Q: What does DFT (PBEsol) give for As2 Cd1 Sr2 (space group Cmc2_1, #36)?
A: The formation energy from the elements is -0.97 eV per atom.

Q: What does r2SCAN meta-GGA give for Ra4Hf3O10 (space group I4/mmm)?
A: The formation energy from the elements is -3.46 eV per atom.